First-principles data

Q: What does optB88-vdW//r²SCAN+rVV10 give for the reaction Si2Cl6 → Si2Cl5* + Cl* on clean (110) facet of W (1.13 nm² cell) (remark: r2SCAN+rVV10 missed its lab check on barriers; a lower, reacted state exists)?
A: The activation barrier (from the adsorbed state) is 0.18 eV.